Calculated properties

| compound | symmetry | case | theory | remark | result |
|---|---|---|---|---|---|
| gaseous Ir(O)H⁺ | - | quartet, cation of: hydridooxoiridium | r2SCAN-D4//ωB97X-D3(BJ) | the doublet is spin-contaminated, so the true gap may differ much | relative electronic energy of the doublet state (quartet = 0) 0.27 eV |
| formation of C5H5* and SiI3* from cyclo[CH(SiI3)CHCHCHCH]* on PtSi(011) with Si termination (lattice constants b < a < c) | - | - | r2SCAN+rVV10//rev-vdW-DF2 | the same calculation in rev-vdW-DF2 missed its lab check | reaction barrier measured from the adsorbed reactant 1.48 eV; saddle-point energy with respect to the gaseous reactant -1.25 eV |
| TaBaSe3 | P63/mmc | r2SCAN structure | LAK + Boltzmann transport with a constant mean free path | the same calculation in r2SCAN missed its lab check; without dispersion, so weakly bound layers or chains may lie too far apart; so anisotropic that a polycrystal's value can lie far from the mean | apparent carrier conc. n_Hall at 295 K (from magnitude of avg. R_H) 0.199 ×10²² cm⁻³; Hall mobility μ_H at 295 K per nanometer of mean free path 6.03 cm² V⁻¹ s⁻¹ |
| OH-terminated SiO2(101) (α-cristobalite, single silanols, 4.9 OH nm⁻²) | - | etch step (*O)3Ti(OH) + HF(g) + H2O(g) → (*O)3TiF + H2O(g) + H2O(g) (HF replacing OH, with H2O as the proton's relay; Ti in place of the reacting Si atom), 1.63 nm² cell | r2SCAN+rVV10 | not checked against measurements | ΔE (separated reactants → separated products) -0.40 eV; relative energy of the adsorbed product state (separated reactants = 0) -1.81 eV; E(both gaseous products desorbed) − E(both adsorbed) 1.41 eV |
| an isolated pair of neutral Li and N atoms | - | lowest electronic state found, the interaction energy over the bare nuclei's repulsion | scalar-relativistic r2SCAN | not checked against measurements | ratio of the interatomic potential to the unscreened nuclear Coulomb repulsion at 0.25 Å 0.304; ratio of the interatomic potential to the unscreened nuclear Coulomb repulsion at 0.3 Å 0.241; ratio of the interatomic potential to the unscreened nuclear Coulomb repulsion at 0.35 Å 0.191; ratio of the interatomic potential to the unscreened nuclear Coulomb repulsion at 0.4 Å 0.152; ratio of the interatomic potential to the unscreened nuclear Coulomb repulsion at 0.45 Å 0.123; ratio of the interatomic potential to the unscreened nuclear Coulomb repulsion at 0.5 Å 0.101 |
| FSG dielectric (SiOF) with [F] = 7 at.% (Si36F8O68) | - | one triplet O2 molecule, at one cell's bottleneck, in a ring of 11 Si and 11 O atoms, centred 2.22 Å from the nearest atom of the undisturbed glass, closest contact O to O 2.60 Å | r2SCAN on r2SCAN+rVV10 geometries | not checked against measurements; the glass is a bond-switching model; the search can miss sites where the gas takes an electron or reacts | permeation energy barrier ΔE_perm (top of the easiest pathway through the glass, with the free gas as zero) 0.52 eV; energy barrier for diffusion along the easiest path through the glass (highest point minus lowest-energy site) 0.62 eV |
| free-standing (101) slab of tetragonal (P42/nmc) HfO2 with 6 cation layers | - | indexed on a 3.6 × 3.6 × 5.2 Å cell, with 2 H2O taken up on each face per 45 Å² cell | r2SCAN+rVV10 | this method missed its lab check | γ_surf (mean of both faces, relative to the crystal and free H2O at 0 K) 0.41 J/m2; integral adsorption energy per H2O, starting from the uncovered film (negative for exothermic uptake) -1.608 eV |
| bare Co(0001) | - | - | r2SCAN on r2SCAN+rVV10 geometries | - | electron work function 5.01 eV |
| gaseous Mo(N2)⁻ | - | sextet, anion of: (dinitrogen)molybdenum | ωB97X-D3(BJ) | - | net Hirshfeld charge on the Mo atom -0.96 e; Hirshfeld charge on the dinitrogen ligand -0.04 e; Mo Hirshfeld spin population 5.00; Hirshfeld spin population on the dinitrogen ligand 0.00 |
| MgO | Fm-3m | interstitial N | HSE | a lower state may be missing; the carriers may be the host's own; a charge may not be stable; the host's gap may be too narrow; this method missed its lab check | transition level (+3/+1) above E_v 0.60 eV; transition level (+3/+1) below E_c 5.93 eV |
| TiN(100) (clean surface) | - | reaction [C6H6N]* + MoO2Cl2 → Cl* + [C6H6N]MoO2Cl at a full inhibitor layer of aniline (bound by aniline → C6H6N* + ½ H2; 4.5 per nm²), 1.78 nm² cell, gas at 10 Pa | transition-state theory on rev-vdW-DF2//r2SCAN+rVV10 | not checked against measurements; from a constrained structure, not a true saddle; its electronic state is in doubt; the top may be a constrained point on the way into the layer; with estimated vibrations | lg(k/s⁻¹) for the reaction starting from the adsorbed state, 400 °C -0.9 |
| gas-phase reaction Al(Me-amd)Cl2 → Al(CH3)Cl2 + CH3NCNCH3 | - | Me-amd: N,N'-dimethylacetamidinate | ωB97M-V//PBE0-D3(BJ) | this method missed its lab check on main-group barriers; the saddle lies below the separated products; a bond opens before this saddle, over an unknown barrier | one-step enthalpy of activation, 298 K 256.6 kJ mol⁻¹ |
| gas-phase reaction Ti(NMe2)4(PMe3) → Ti(NMe2)4 + PMe3 | - | - | PBE0-D3(BJ) | not checked against measurements | DH_298 (bond dissociation enthalpy) 24.1 kJ mol⁻¹; reaction entropy at a temperature of 298 K and a pressure of 1 bar 180 J/(mol K) |
| Sb-doped Si3Ge (P-4m2, 2.08% of Si sites substituted, 7.5×10²⁰ cm⁻³) | - | ordered alloy, periodic array of neutral dopants, site beside 2 Si and 2 Ge, at the undoped r2SCAN lattice, site symmetry mm2, no spin-orbit coupling | r²SCAN | the same calculation in HSE06 missed its lab check; another form is close in energy, and other methods may prefer it | conductivity effective mass along c (pristine host, rigid-band model, same electron density) 0.426 m0; rigid-band optical mass m*_opt perpendicular to c of the undoped crystal at matched electron density 0.453 m0 |
| defect-free In-O bonding site near the interface of an a-SiO2 film on a-InGaZnO4 (model 2) | - | 0.2 Å into the amorphous SiO2 from interface 2, total charge 0, reaction: In-O + H2 → In-H + H-O | HISS + transition-state theory with a kT/h prefactor | one path at one site in one model; may include a change elsewhere in the stack; not checked against measurements | log10 of the zero-point-energy-corrected forward reaction frequency in Hz (s⁻¹) at 125 °C -5.4; log10 of the zero-point-energy-corrected forward reaction frequency in Hz (s⁻¹) at 400 °C 2.3; log10 k_r (s⁻¹, ZPE-corrected, T = 125 °C) 9.8; log10 k_r (s⁻¹, ZPE-corrected, T = 400 °C) 11.3 |
| clean (001) surface of C54-TiSi2 | - | MoCl5 adsorbed on a full inhibitor layer of butylphosphonic acid (bound by BuPO3H2 → PC4H10O3* + H*; 3.8 per nm²), less one molecule per cell,, 1.57 nm² cell | transition-state theory on r2SCAN+rVV10 | not checked against measurements; the adsorbed precursor is ionized, so this holds only at about one per cell; the slab has a lower form; with estimated vibrations | Arrhenius E_des for intact molecular desorption at 400 °C 2.13 eV; log10 A (s⁻¹), molecular desorption, 400 °C 16.8; log10 k_des (k_des in s⁻¹) for desorption of the intact molecule at 250 °C -3.8; log10 k_des (k_des in s⁻¹) for desorption of the intact molecule at 400 °C 0.9; log10 k_des (k_des in s⁻¹) for desorption of the intact molecule at 550 °C 3.8 |
| the aqueous equilibrium [Ir(OH)3(H2O)3]⁺ ⇌ [Ir(OH)4(H2O)2] + H⁺ | - | - | ωB97M-V/C-PCM//B3LYP-D4 with no outer waters and a literature proton hydration energy | the same calculation in ωB97M-V/SMD missed its lab check | acid dissociation constant (pKa) at 25 °C -3.3 |
| SiC (carborundum) | P63mc | substitutional P on the Si site at the C core of the basal 30° Shockley partial dislocation, 4H polytype, Burgers vector 1/3⟨1-100⟩, line along ⟨11-20⟩, glide plane (0001), core structure: glide set, with its core atoms paired along the line, one defect per 12.3 Å of line | r²SCAN | - | d_min(P–X) in bulk, X = any neighboring atom, charge state +1 1.82 Å; Löwdin charge of P in the bulk, charge state +1 1.30 e |
| TaSi2 (tantalum disilicide) | P6222 | off-center F_Ta | r²SCAN | not checked against measurements | relative formation energy of F (most stable site = 0) under extreme Ta-rich conditions, at which a native defect forms at no energy cost 3.69 eV; relative formation energy of F (most stable site = 0) under extreme Si-rich conditions, at which a native defect forms at no energy cost 0.00 eV; ΔE_f relative to the most stable F site (midpoint chemical potentials) 0.57 eV |
| decomposition of the WF adsorbate to W and F adatoms on tungsten (110) | - | - | harmonic transition-state theory on r2SCAN+rVV10//rev-vdW-DF2 | the same calculation in rev-vdW-DF2 missed its lab check on barriers | base-10 logarithm of the forward reaction rate constant in s⁻¹ at 200 °C 1.3; base-10 logarithm of the forward reaction rate constant in s⁻¹ at 300 °C 3.2; base-10 logarithm of the forward reaction rate constant in s⁻¹ at 400 °C 4.6; base-10 logarithm of the per-site reverse rate constant in s⁻¹ at 300 °C and unit coverages 9.2 |
| otherwise adsorbate-free Si(001)-(2×1) | - | reaction In(CH3)2* → InCH3* + CH3* (decomposition of an adsorbed fragment; the group's CH3 moves to a surface Si atom that is three or more bonds from its site, and its In atom bonds to a surface Si atom that is two bonds from its site) at the two atoms of one dimer (Si-In(CH3)2 and Si-CH3), 2.36 nm² cell | rev-vdW-DF2//r2SCAN+rVV10 | r2SCAN+rVV10 missed its lab check on barriers; the path was followed in a higher electronic state; the surface rearranged as it relaxed | E_act 0.24 eV; reverse barrier 1.45 eV |
| HfH* on Hf/N-terminated HfN(100) | - | - | rev-vdW-DF2 | - | q_Bader(ads) -0.06 e; adsorbate-induced work function change, one adsorbate per 1.03 nm² 0.11 eV; highest-frequency harmonic mode of the adsorbate 1321 cm⁻¹ |
| extra Al atom in amorphous SiOₓ with x = 1.5 | - | charge +1, mean over cells | HSE06 on r2SCAN geometries | not checked against measurements; the glass is a bond-switching model | diffusion barrier for 10 Å of travel starting at the global-minimum site 2.05 eV |
| an interstitial N2 molecule in amorphous InGaZnO4 of low density (4.75 g/cm³) | - | at a site beside a void where it rests at charge 0 as an N2 molecule, with N bonded to no metal, and N bonded to Zn at 2.30 Å, Fermi level at the conduction band minimum, against N2 gas | DD-PBE0 | a learned potential made the glass; not checked against measurements; without dispersion; one site in one model | E^f (q = 0) -0.15 eV |